optB86b-vdW gives a thin (100)-oriented layer of Pd₈SbTe₂ (about 7 Å thick (on the ordered crystal's own axes)) a vacuum work function of 4.7 eV.
DFT (r2SCAN) gives Zr₅C₄N (001) [#71] (16.4 Å film) a vacuum work function of 3.1 eV.
DFT (r2SCAN) predicts that B2 TiRu (110) (6.5 Å film) has a vacuum work function of 4.6 eV.
DFT (r2SCAN) predicts that Mg₃Sc₄Al (110) [#123] (7.4 Å film) has a vacuum work function of 3.9 eV.
HSE12+SOC gives a thin (001)-oriented layer of ZrAg₄ (about 14 Å thick ({110} on the underlying cubic axes), with Au for the outermost Ag) a vacuum work function of 3.9 eV.
r2SCAN+SOC gives the (100) surface of Ti2Pt2Pd [P4/mbm] (10.9 Å film) a vacuum work function of 4.3 eV.
DFT (LDA) predicts that MgRuGa (110) [#107] (11.2 Å film) has a vacuum work function of 4.4 eV.
vdW-DF predicts that Ir₂PdSn₄ (101̄1) [#166] (7.2 Å film) has a vacuum work function of 4.2 eV.
DFT (LDA) gives the (112̄0) face of vanadium(II) sulfide (VS) [#187] (10.9 Å film) a vacuum work function of 4.2 eV.
hybrid DFT (HSE06) predicts that a thin (100)-oriented layer of BaZn₂Sb₂ (about 13 Å thick (on the ordered crystal's own axes), with Cd for the outermost Zn) has a vacuum work function of 3.8 eV.
DFT (r2SCAN) predicts that Ta₁₁W (010) [#65] (13.9 Å film) has a vacuum work function of 4.8 eV.
r2SCAN+rVV10 gives Zr₂Sn (100) [#129] (10.2 Å film) a vacuum work function of 3.9 eV.